Simulation summary

With rev-vdW-DF2//r2SCAN+rVV10, we obtain for the etch step (*O)2SiF2 + COF2(g) → (*O)SiF3 + *OCOF (COF2 breaking the Si-O back bond) on α-quartz SiO2(0001) with 9.7 geminal silanols per nm² (1.44 nm² cell) (remark: r2SCAN+rVV10 missed its lab check on barriers) a barrier height ΔE‡ above the adsorbed pre-reaction complex of 2.63 eV, a relative TS energy (separated reactants = 0) of 2.28 eV, a reverse activation energy of 1.48 eV and an overall activation energy (maximum energy increase from any state to any subsequent state) of 2.63 eV.